Computed values

a-InGaZnO (In:Ga:Zn = 1:2:1), Ga atom (bonded to 4 O; 3.96 Å from the defect) at an O vacancy (charge 0; the missing O was bonded to 1 In, 1 Ga and 1 Zn; nearest metals Ga at 1.7 Å, Zn at 1.7 Å, In at 2.9 Å, Ga at 3.1 Å and Ga at 3.2 Å); LAK on r²SCAN geometries (remark: such values missed their lab check; a learned potential made the glass; includes a lasting rearrangement of the glass; the sign means little, as η is near 1); C_Q(⁷¹Ga): -10.1 MHz
orthorhombic (Pca2_1) ZrO2(111) ferroelectric capacitor with Ru(0001) electrodes at zero bias, 6 cation planes thick, hcp Ru strained to fit the film, abrupt single-domain model, polarization counted from cubic fluorite, with 1 O added for each outermost cation at its top interface, at the top electrode; RPBE on r²SCAN+rVV10 geometries (remark: the same calculation in r2SCAN+rVV10 missed its lab check; includes any change in the interface's bonding); change in electron barrier height on polarisation reversal (pointing away from the electrode minus towards it): 0.27 eV
Zn on the Sc site at the Σ5 (310)[001] symmetric tilt grain boundary of L1_2 Al3Sc, solute coverage of 0.95 nm⁻²; r²SCAN (remark: not checked against measurements); segregation energy from the same sort of site in bulk Al3Sc (negative if bound) at the most stable site: -1.03 eV
Si4O5N2 in non-crystalline form, reaction Si-N + HBr → Si-Br + H-N of one molecule with one Si-N bond, reactant complex, 1.73 Å bond chosen as representative, attacked site SiO_2N_2, leaving N bound to 3 Si at 123° and 125° to the reacting bond; r²SCAN+rVV10 (remark: a learned potential made the glass); internuclear distance r between the attacked silicon and the leaving nitrogen: 1.76 Å; distance between the attacked Si and the Br of the molecule: 2.99 Å; d(Br_molecule–H_transferred): 1.43 Å; internuclear distance r from the migrating H to the leaving-group N: 2.65 Å
amorphous Ga-Zn oxide (Ga:Zn = 1:1), 13 O atoms (those within 4 Å of the defect) at an O vacancy holding one H (charge +1; as H on metal; the missing O was bonded to 2 Ga and 1 Zn; nearest metals Ga at 1.5 Å, Ga at 2.1 Å, Zn at 2.3 Å, Ga at 3.3 Å and Ga at 3.4 Å); r²SCAN (remark: not checked against measurements; a learned potential made the glass; without the cell's charged background, about 0.2 eV higher per unit of positive charge); average initial-state O 1s BE shift vs. the same atoms in the defect-free cell: 0.12 eV
alpha-Al2O3, S-on-O substitution (SO), charge state +4, S relaxed off-center, resembling an interstitial–vacancy pair; r²SCAN; d(S–O) for the nearest O atom among the neighbours of S and of its original site: 1.61 Å; longitudinal spring constant between sulfur and its nearest oxygen atom among the neighbors of its relaxed and initial positions: 22.1 eV/Å²; distance r(S–O) to the 2nd nearest of the O atoms adjacent to S or to its site before relaxation: 1.62 Å; spring constant for stretching between sulfur and the 2nd closest oxygen atom adjacent to it or to its initial position: 20.1 eV/Å²; d(S–Al) for the nearest Al atom among the neighbours of S and of its original site: 2.18 Å; longitudinal spring constant between sulfur and its nearest aluminum atom among the neighbors of its relaxed and initial positions: 12.8 eV/Å²
isolated Cu(ads) at step B (triangular microfacet) of Zr(0001); transition-state theory on r²SCAN+rVV10 with PBEsol's prefactor (remark: this method missed its lab check on barriers; the slab's magnetism may be an artefact); hopping rate per path for step descent at 25 °C: 0.033 s⁻¹; hopping rate per path for step descent at 100 °C: 20 s⁻¹; hopping rate per path for step descent at 250 °C: 29000 s⁻¹; hopping rate per path for step descent at 400 °C: 1.7e+06 s⁻¹
adsorbed CH3OH splitting into adsorbed CH3 and OH on Rh(111) predosed with 1.9 (Cp) per nm², 1.57 nm² of surface per periodic cell; harmonic transition-state theory on RPBE//rev-vdW-DF2 (remark: a lower path, on which other bonds change too, may exist); 200 °C forward rate constant, log10(k/s⁻¹): -12.0; 300 °C forward rate constant, log10(k/s⁻¹): -7.8; 400 °C forward rate constant, log10(k/s⁻¹): -4.9; log10 of the reverse rate constant in s⁻¹ at 300 °C, per site at unit coverages: -6.0; log10(sr) at 300 °C, with sr the reactive sticking coefficient without blocking by the layer: -23.4
monoclinic Ga2O3, Au-on-Ga substitution (AuGa), gallium site having 6 oxygen neighbours, mean distance 2.00 Å, excess of spin-up over spin-down worth 0 μB at charge +2 and 1 μB at charge +1; DD-r²SCAN + one-dimensional multiphonon theory with HSE06 coupling (remark: from an extrapolated curve; other routes probably dominate; depends on where the coupling is taken; such values missed their lab check badly, and real capture can be far faster); direct multiphonon electron capture cross-section at 300 K, charge state +2: 4e-24 cm²
β-Si3N4(0001) with 6.0 NH2 and 6.0 NH per nm², band of the antisymmetric N-H stretch of weakly hydrogen-bonded NH2 bonded to Si (7 modes per cell) at the reacting site before the step N-H* + HfI4 → N-HfI3* + HI, 1.5 nm² cell; r²SCAN+rVV10 (remark: not checked against measurements); absolute IR intensity A per cell (E-field perpendicular to the surface): 26 km/mol
gas-phase ion-pair formation e⁻ + Fe(C6H6)(C4H6) → Fe(C6H6)⁻ + 1,3-C4H6⁺ + e⁻, ligand: butadiene; PBE0-D3(BJ)//ωB97X-D3(BJ) (remark: not checked against measurements; the double hybrid and the other functionals disagree; a ground state's spin is unsure); thermodynamic threshold energy at 0 K: 10.30 eV
monoclinic ZrO2 in P21/c, Ta on Zr's site next to Y on Zr's site, charge -1, spin 1/2, about C1 symmetry, nucleus: Zr with 7 O at 2.05 to 2.28 Å, 3.43 Å from the atom with the most spin; PBEsol on HSE06 geometries (remark: hardly checked against measurements for such a metal; the isotropic part lacks core polarization); Zr-91 spin-dipolar hyperfine constant A_dip (A∥ = A_iso + 2A_dip): 0.74 MHz